Co<sub>2</sub>Ni<sub>5</sub>Pd<sub>5</sub> [C2/m] was studied in EAM (force field), where its bulk modulus equals 159 GPa.